Computed values

r2SCAN+rVV10 run on Si(100)-(2×1):H with one H bonded to each Si of every dimer, band of the symmetric Si-C stretch of CH3 bonded to Si (mixed with the bend of SiH bonded to three Si; one mode per cell) at the reacting site after the step Si-H* + SiMe3Cl → Si-SiMe3* + HCl, simulation cell of 1.2 nm² (remark: the product may have lower forms) finished: average interatomic distance in the bonds that stretch = 1.873 angstrom, longitudinal interatomic force constant (Cartesian IFC) of the bond = 14.1 eV/Å², share of the assigned vibration in the band = 54 %
r2SCAN+rVV10//rev-vdW-DF2 run on SiH3Cl(ad) → SiH3(ad) + Cl(ad) on Ni/Si-terminated NiSi(111) precovered with CH2CHCH2 at 1.7 × 10¹⁴ cm⁻², A = 1.16 nm² (remark: not checked against measurements) finished: reaction energy E_rxn, non-interacting separate adsorbates = -1.32 eV
rev-vdW-DF2 run on bond-breaking step that turns adsorbed HfH(NH)Cl into adsorbed Hf(NH)Cl plus hydrogen adatom on Hf/N-terminated HfN(100) (remark: this method missed its lab check) finished: energy barrier for the surface reaction from the adsorbed initial state = 0.92 eV
r2SCAN+rVV10 run on bare molybdenum (110) substrate, band of the antisymmetric Mo-N stretch of N bonded to two C and two Mo (mixed with the skeletal bend at N bonded to two C and two Mo; one mode per cell) at the reacting site before the step NMe2* → NMe* + CH3* (earlier: NMe2 is adsorbed alone), simulation cell of 1.1 nm² (remark: not checked against measurements) finished: infrared intensity I_⊥ (per cell, field perpendicular to the surface plane) = 0.0 km/mol
r2SCAN on HSE06 geometries run on β-gallium sesquioxide [C2/m], Li_{Ga}-Zr_{Ga} associate, charge +1, spin 1, on the Ga site with 4 O at a mean 1.84 Å and the Ga site with 6 O at a mean 2.00 Å, about C1 symmetry, nucleus: Ga with 4 O at 1.81 to 1.89 Å, 3.54 Å from the atom with the most spin (remark: the isotropic part lacks core polarization; in a test radical the isotropic part was over 25% off the all-electron value) finished: ⁶⁹Ga isotropic hyperfine coupling = -41.2 MHz, Ga-69 dipolar hyperfine constant A_dip (A∥ = A_iso + 2A_dip) = 0.72 MHz
CCSD(T)//ωB97X-D3(BJ) run on gas-phase dissociative electron attachment e⁻ + HfCl2(OiPr) → HfCl(OiPr) + Cl⁻ (remark: not checked against measurements; the spin-orbit correction may lower a closed shell slightly too much) finished: thermochemical threshold at 0 K = 1.46 eV
r²SCAN run on diamond (carbon), point defect O_{C}, charge -1, Cs but nearly C2v symmetry, atom: the defect's O, with 2 C as neighbours finished: on-site IFC along the stiffest principal axis (rest of the lattice fixed) = 41.9 eV/Å², intermediate principal value of the onsite force-constant tensor Φ_ii (all other atoms clamped) = 27.3 eV/Å², self-force constant along the softest principal axis with the rest of the lattice frozen = 7.75 eV/Å²
HSE run on hexagonal La2O3 [P-3m1], Hf on La's site next to Sr on La's site, charge +1, spin 1/2, about C1 symmetry, nucleus: La with 8 O at 2.34 to 2.86 Å, 2.81 Å from the atom with the most spin (remark: a lower, rearranged state exists; the isotropic part lacks core polarization) finished: principal ¹³⁹La hyperfine coupling of smallest magnitude = -13.3 MHz, principal ¹³⁹La hyperfine coupling of second-largest magnitude = -14.0 MHz, lanthanum-139 principal hyperfine constant A_zz (largest in magnitude) = -17.1 MHz
HSE run on 4H-carborundum [P63mc], Al_{Si}-B_{C} associate, global-minimum configuration found for each charge state (remark: not checked against measurements) finished: minimum eigenvalue of the elastic dipole tensor P(q = -1), electron chemical potential at the VBM (positive for a defect that expands the host) = 5.6 eV, intermediate principal value of the elastic dipole tensor (positive = expansive) for charge state -1, Fermi level at the VBM = 13.2 eV, maximum principal elastic dipole, charge -1, E_F − E_VBM = 0 (positive for expansion) = 17.5 eV
DD-PBE0 on HSE06 geometries run on monoclinic hafnium(IV) oxide, La_{Hf}-W_{Hf} associate, -2 charge state, S = 3/2, symmetry close to C1 finished: summed spin population Σρ(Hf) = 0.11 electrons, summed spin population Σρ(La) = 0.01 electrons, summed spin population Σρ(O) = 0.66 electrons, summed spin population Σρ(W) = 2.22 electrons
HSE run on Ge4Se3S [P-1], interstitial Ru, an ordered alloy (remark: a lower state may be missing; a charge may not be stable; this method missed its lab check on levels) finished: photoluminescence linewidth at 300 K for recombination of a conduction-band electron with the defect in charge state +1 = 0.29 eV
r2SCAN ΔSCF on r2SCAN+rVV10 geometries run on bare (-111) surface of monoclinic ZrO2, C atom (bonded to 2 H, C and Ga, and to Zr of the surface) of intact adsorbed GaEt3, surface coverage 0.75 nm⁻² (remark: its lab check passed, but had no case like this) finished: E_B(C 1s) (adsorbate-free surface E_vac = 0, calibrated to one experimental line) = 288.58 eV
PBEsol (partly with r2SCAN force constants) + T-matrix and Boltzmann transport run on zinc-blende GeSi, point defect Ir_{Ge}, ordered model, charge q = 0, spin moment 1 μ_B per defect, n_def = 1×10²⁰ cm⁻³ (remark: the same calculation in r2SCAN missed its lab check; leaves out scattering by the defect's spin or reorientation; from a small supercell, whose images affect the defect strongly; the real, disordered material conducts heat much less well) finished: lattice thermal conductivity at 300 K with a boundary scattering length of 20 nm = 6.66 W m⁻¹ K⁻¹, lattice thermal conductivity at 300 K with a boundary scattering length of 100 nm = 12.2 W m⁻¹ K⁻¹, lattice thermal conductivity at 300 K with a boundary scattering length of 1000 nm = 18.4 W m⁻¹ K⁻¹
r²SCAN run on polar orthorhombic (Pca21) Hf0.75Zr0.25O2 with Ti on 3.12% of the cation sites, stress-free, one quasi-random Hf23Zr8TiO64 cell, single domain, axis 1 the long one and 3 along the polarization as counted from fluorite (remark: not checked against measurements) finished: elastic stiffness C11 = 350 GPa, elastic stiffness C22 = 402 GPa, elastic stiffness C33 = 396 GPa, elastic stiffness C23 = 125 GPa, elastic stiffness C13 = 95 GPa, elastic stiffness C12 = 129 GPa
HISS run on C-type scandium sesquioxide, point defect v_{Sc}, Sc site surrounded by 6 O atoms averaging 2.12 Å away, m_tot(q = 0) = 1 μB, m_tot(q = -1) = 0 μB (remark: one charge is never the lowest (negative U); such values missed their lab check) finished: lattice relaxation energy in charge state 0, starting from the relaxed structure of charge state -1 = 1.67 eV, Huang–Rhys factor in charge state 0, starting from the geometry of charge state -1 = 30, effective harmonic phonon energy of the q = 0 potential energy curve in the 0/-1 configuration coordinate diagram = 52 meV, lattice relaxation energy in charge state -1, starting from the relaxed structure of charge state 0 = 1.70 eV, Huang–Rhys factor in charge state -1, starting from the geometry of charge state 0 = 32, effective harmonic phonon energy of the q = -1 potential energy curve in the 0/-1 configuration coordinate diagram = 50 meV
r2SCAN on HSE06 geometries run on hafnon (hafnium(IV) silicate), Al_{Si}-P_{Si} associate, charge +1, spin 1/2, about Cs symmetry, nucleus: Si with 4 O at 1.63 Å, 3.31 Å from the atom with the most spin finished: atomic spin population (Voronoi partitioning) = -0.001 electrons
HISS run on P on Si's site near the interface of HfO2/SiO2 on Si(001), d = 3.1 Å into Si, interface 1: upper Si(001)/SiO2 (remark: one site in one model; shallow levels aren't counted) finished: defect charge stable across the Si bandgap = 1 e
PBE0-D3(BJ)/SMD//B3LYP-D4 run on Si–C bond cleavage by aqueous F⁻ in the low-k organosilicate cluster model Si(OH)3-CH3, no added explicit waters, c(etchant) = 1 mol dm⁻³, via an associative pathway (remark: this method missed its lab check; the change with temperature is unreliable; B3LYP-D4 and ωB97M-V disagree, so the saddle may be misplaced; with so few waters the barrier may be far off) finished: log10 of the Eyring rate constant per bond (s⁻¹) at 80 °C and 1 M etchant = -4.5
RPBE//rev-vdW-DF2 run on adlayer of TiCp on Si/Ti-terminated C54-TiSi2(131) (axes a < b < c), A = 1.84 nm² (remark: not checked against measurements) finished: average formation energy per adsorbate with respect to solid Ti, CH4 gas and H2 gas, 3.8 adsorbates/nm² = 5.42 eV, average formation energy per adsorbate with respect to solid Ti, CH4 gas and H2 gas, 4.3 adsorbates/nm² = 5.87 eV, average formation energy per adsorbate with respect to solid Ti, CH4 gas and H2 gas, 5.4 adsorbates/nm² = 6.50 eV
PBE0-D3(BJ)//ωB97X-D3(BJ) run on vapor-phase elimination of atomic Cl from LaCl3(CO) to give LaCl2(CO) (remark: not checked against measurements) finished: bond dissociation energy at 0 K = 4.71 eV
HSE06 on r2SCAN geometries run on amorphous oxide with a metal composition of In:Ga:Zn = 2:1:3, Ga atom (bonded to 5 O; to 4 O without the defect; 2.48 Å from the defect) at interstitial H (charge -1; as a hydroxyl; nearest metals Zn at 2.4 Å, Ga at 2.5 Å, Ga at 2.5 Å, Ga at 2.6 Å and Zn at 3.3 Å) (remark: such values missed their lab check; a learned potential made the glass; metals trap two of the electrons, and in HSE06 such forms are almost never as stable as charge +1; includes a lasting rearrangement of the glass) finished: C_Q(⁷¹Ga) = -15.9 MHz
HSE run on H interstitial (H_i) near the interface, m-ZrO2(001) on a-SiO2, on the a-SiO2 side, 0.4 Å from interface 1, bonds: 1 O at charge +1, 2 Zr at charge -1 (remark: one site in one model; the H stays a proton, with its electrons on the stack's own atoms; this method missed its lab check) finished: isotropic Zr-91 hyperfine coupling constant of the atom with the largest spin density, charge state 0 = 45.9 MHz
ωB97X-V run on reactant complex of the gas-phase ligand exchange Ni(acac)2 + SiH2I2 → Ni(acac)I + SiH2IOC(CH3)(CHC(CH3)(O)), triplet; acac: acetylacetonate finished: net charge of the first reactant fragment from Hirshfeld population analysis = -0.04 e, integrated spin density on the atoms of reactant 1 = 1.97
r²SCAN run on In-Zn-O in the amorphous phase (In:Zn at. ratio 2:1), In atom (neighbours O at 2.12, 2.20, 2.22, 2.26 and 2.44 Å; H at 1.81 Å; nearest metal Zn at 3.19 Å; 1.8 Å from the defect) at interstitial H (charge -1; as H on metal; nearest metals In at 1.8 Å, Zn at 2.2 Å, Zn at 2.5 Å, In at 2.7 Å and In at 3.0 Å) (remark: such values missed their lab check, which had only other elements; a learned potential made the glass; usually not the lowest form at this charge; includes a lasting rearrangement of the glass) finished: ¹¹⁵In quadrupole coupling C_Q (eQV_zz/h) = -304 MHz, asymmetry parameter of the nuclear quadrupole interaction = 0.62